DFT results

[r²SCAN+rVV10] interface between Ni(111) and MoN(10−11): ideal work of separation = 3.51 J m-2, work of adhesion (limited to the metal's work of cohesion) = 3.51 J m-2, contact angle θ = 65.1 degrees, interfacial distance = 1.70 Å
[r²SCAN] calcium copper oxide (CaCu2O2) (I41/amd): modulus of rigidity (G) = 31 GPa, Young modulus = 83 GPa
[r²SCAN+rVV10] Ti2AlC(0001)/RhTe(10-10) interface: ideal work of separation = 3.59 J m-2, d_min (film–substrate) = 2.52 Å, contact potential difference (CPD) = -0.00760 eV
[r²SCAN+rVV10] Y3Ge5(001)/InGaAs2(112) [zincblende (110)] interface: d_min (film–substrate) = 2.46 Å, interface dipole Δ = -0.223 eV
[r²SCAN+rVV10 with HSE06 band edges] Zn3P2(001)/Cu2ZnSnS4(001) heterostructure: valence-band edge of Zn3P2 above that of Cu2ZnSnS4 = 0.381 eV, conduction-band edge of Zn3P2 above that of Cu2ZnSnS4 = 0.223 eV
[r²SCAN+rVV10 with HSE06 band edges] Mg2Sn(110)/Rb2PtCl6(110) heterostructure: valence-band edge of Mg2Sn above that of Rb2PtCl6 = 2.82 eV, conduction-band edge of Mg2Sn above that of Rb2PtCl6 = -0.155 eV
[r²SCAN+rVV10] InGaO3(0001)/Bi2O2Se(112) interface: ideal work of separation = 0.990 J m-2, d_min (film–substrate) = 1.88 Å, interface dipole Δ = 0.778 eV
[r²SCAN+rVV10 with HSE06 band edges] BiClTe on SnSe2 (remark: this method failed a lab check: barrier for holes): valence-band edge of SnSe2 above that of BiClTe = -0.466 eV
[r²SCAN+rVV10] bilayer with GeBi2Te4 on top of HfNCl: interlayer binding energy = 12.9 meV/Å², interlayer distance = 3.48 Å, interface dipole Δ = 0.121 eV
[r²SCAN+rVV10] Ta5B6(111)/TiO(20-1) interface: ideal work of separation = 2.88 J m-2, d_min (film–substrate) = 2.17 Å, contact potential difference (CPD) = 1.58 eV
[r²SCAN+rVV10] tetragonal YSi2(101)/triclinic HfZrO4(110) [baddeleyite (110)] interface (remark: this method failed a lab check: work of separation): ideal work of separation = 1.51 J m-2
[r²SCAN+rVV10] P4mm PbTiO3(100) on R-3m TlSbTe2(10-14): ideal work of separation = 0.565 J m-2, d_min (film–substrate) = 2.77 Å, interface dipole Δ = -0.205 eV